## CdZnTi2O6 [R3], wavelength: 1550
at 1550 nm, r2SCAN carried to HSE06's gap by Miller's rule results
maximum phase-matched d<sub>eff</sub> at 1550 nm: 2.37 pm/V
phase-matched figure of merit d_eff²/n³ at 1550 nm: 0.50 pm²/V²
powder SHG coefficient at 1550 nm: 7.47 pm/V
second-order nonlinear coefficient d at 1550 nm for identically polarised fields, maximised over direction: 16.02 pm/V

## SrICl<sub>3</sub> [No. 160], wavelength: 1550
at 1550 nm, r2SCAN carried to HSE06's gap by Miller's rule results
maximum phase-matched d<sub>eff</sub> at 1550 nm: 0.46 pm/V
phase-matched figure of merit d_eff²/n³ at 1550 nm: 0.06 pm²/V²
powder SHG coefficient at 1550 nm: 3.51 pm/V
second-order nonlinear coefficient d at 1550 nm for identically polarised fields, maximised over direction: 8.58 pm/V

## SrPbCl<sub>4</sub> [No. 31], wavelength: 1550
at 1550 nm, r2SCAN carried to HSE06's gap by Miller's rule results
maximum phase-matched d<sub>eff</sub> at 1550 nm: 1.78 pm/V
phase-matched figure of merit d_eff²/n³ at 1550 nm: 0.44 pm²/V²
powder SHG coefficient at 1550 nm: 1.57 pm/V
second-order nonlinear coefficient d at 1550 nm for identically polarised fields, maximised over direction: 2.46 pm/V

## LaB2N3 [P-62m], wavelength: 1550
at 1550 nm, r2SCAN carried to HSE06's gap by Miller's rule results
maximum phase-matched d<sub>eff</sub> at 1550 nm: 11.40 pm/V
phase-matched figure of merit d_eff²/n³ at 1550 nm: 11.204 pm²/V²
powder SHG coefficient at 1550 nm: 10.42 pm/V
second-order nonlinear coefficient d at 1550 nm for identically polarised fields, maximised over direction: 15.10 pm/V